{"compound": "monoclinic copper gallium sulfide", "space_group": "Cm", "system": "I_S defect (next to 3 Cu and 1 Ga), -1% (101̄0) epitaxial strain, dopant fraction 1/16", "method": "LDA", "density of states within about 0.4 eV of the Fermi level [states/eV per atom]": 0.165}